Calculated properties

gaseous TaCl5(PMe3)⁻, doublet, anion of: pentachloro(trimethylphosphine)tantalum by ωB97X-D3(BJ) => largest Cl-Ta-P angle 174 degrees